- Y3Ir2Ga2Sb2 (space group C2/m): PBE electronic density of states near the Fermi level (within about 0.2 eV) 0.444 states/eV per atom
- CsCl-type MgAg: PBE electronic density of states near the Fermi level (within about 0.2 eV) 0.288 states/eV per atom, mean Fermi speed 12.63 10⁵ m/s
- Hf2Ti2CN3 (space group Pmm2), -1.5% biaxial strain in the (010) plane: PBE electronic density of states near the Fermi level (within about 0.2 eV) 0.366 states/eV per atom, strain energy 9.576 meV per atom, average in-plane stress (tensile positive) -9.629 GPa
- perovskite MgCNi3: PBE electronic density of states near the Fermi level (within about 0.2 eV) 0.886 states/eV per atom
- W2Mo3N5 (space group P-6m2): r2SCAN electronic density of states near the Fermi level (within about 0.2 eV) 0.556 states/eV per atom
- Sr2RhO4 (space group I4/mmm), at 9 GPa: PBE electronic density of states near the Fermi level (within about 0.2 eV) 0.433 states/eV per atom, spin polarisation near the Fermi level -35.14 %, largest single-site spin moment (m_max) 0.609 Bohr magnetons
- Mg2PtPd (space group Fm-3m): r2SCAN electronic density of states near the Fermi level (within about 0.2 eV) 0.348 states/eV per atom, mean Fermi speed 8.178 10⁵ m/s
- PdAl (space group Pnma): PBEsol (remark: doubtful: it relaxed to a cell whose proportions differ from the given one's by over 8%) electronic density of states near the Fermi level (within about 0.2 eV) 0.304 states/eV per atom
- Ni4InBi (space group P-6m2): WC electronic density of states near the Fermi level (within about 0.2 eV) 0.742 states/eV per atom
- Cs4Si3Se3 (space group Fmm2), on the lattice of Cs4Si3Te3: PBEsol electronic density of states near the Fermi level (within about 0.2 eV) 0.297 states/eV per atom
- WMoN2 (space group Pnnm), +1.6% biaxial strain in the (001) plane: PBE electronic density of states near the Fermi level (within about 0.2 eV) 0.474 states/eV per atom, average in-plane stress (tensile positive) 11.24 GPa
- NiPtAsI (space group P3m1): RPBE electronic density of states near the Fermi level (within about 0.2 eV) 0.621 states/eV per atom, mean Fermi speed 3.394 10⁵ m/s